DFT results

We ran r2SCAN+rVV10 on vacancy-compensated Be-doped Pca2₁ ZrO2, Be on 3.12% of cation sites and vacancies on 1.56% of O sites (clamped to the polar phase's (001) plane at +2% biaxial strain, in its own lowest orientation, one quasi-random Zr31BeO63 cell) and found that its average QTAIM atomic charge of Be is 1.76 e, its average QTAIM atomic charge of Zr is 2.69 e and its average QTAIM atomic charge of O is -1.35 e.